Measurements on AlCuTe2 (chalcopyrite, I-42d) find a density of 5.5 g/cm³. With r2SCAN, we obtain for AlCuTe2 (#115) a density of 5.24 g/cm³ and a cohesive energy of 3.42 eV/atom.

Calculations on AlGaZnZr (#47) with r2SCAN yield a magnetic moment of 0.00 μB/atom.

Measurements on ThGeSe (phase not stated) find a density of 8.91 g/cm³ (tetragonal, calculated from lattice parameters). With r²SCAN+rVV10, we obtain for ThGeSe (#44) a density of 8.84 g/cm³, a cohesive energy of 5.84 eV/atom and a states at Fermi level of 0.158 per eV per atom.

With r²SCAN+rVV10, we obtain for Ga2OF2 (#15) a formation energy of -2.12 eV/atom.

Calculations on SrS2 (#140) with r2SCAN yield an electron effective mass of 0.57 m_e.

Calculations on LiNbO3-type TiZnO3 (temperature: 300) with r2SCAN yield a lattice thermal conductivity in its best direction at 300 K by the Boltzmann equation in r2SCAN of 5.71 W/(m K), a mean lattice thermal conductivity with one isotope of each element at 300 K by the Boltzmann equation in r2SCAN of 5.29 W/(m K), a share of the heat-carrying phonons' scattering that is by four-phonon collisions at 300 K by the Boltzmann equation in r2SCAN of 11 %, a free path beyond which half of the heat is carried at 300 K by the Boltzmann equation in r2SCAN of 33.3 nm, a lattice thermal conductivity along a at 300 K by the Boltzmann equation in r2SCAN of 5.02 W/(m K) and a lattice thermal conductivity along b at 300 K by the Boltzmann equation in r2SCAN of 5.02 W/(m K).

Calculations on double perovskite TaLuSr2O6 with r2SCAN yield an electronic permittivity of 4.12, a lowest optical vibration at Γ of 84 cm⁻¹ and a highest vibration at Γ, with the longitudinal shift of 812 cm⁻¹.

With r²SCAN, Reuss's bound at 300 K, we obtain for SrHgO2 (R-3m) a Reuss bulk modulus at 300 K by r2SCAN of 54.4 GPa.